At the SCAN level, Fe<sub>3</sub>CoMn<sub>2</sub> (space group #156) shows a computed band gap of 0.00 eV.
According to rev-vdW-DF2, a sheet of GeSc2Se2Te2 (-0.5% biaxial strain in its plane) has a mean distance to the nearest neighbour of 2.753 Å, a height between the outermost atoms of 10.60 Å, a shortest distance from Sc to its first shell of neighbours of 2.785 Å and a longest distance from Sc to its first shell of neighbours of 2.843 Å.